Calculated properties

Q: What does HSE06 give for BaSrCa4SeTe5 (Cm) (1 + 1 superlattice)?
A: The mean distance from Sr to its 6 nearest neighbours is 3.276 Å and the mean distance from Ba to its 6 nearest neighbours is 3.361 Å.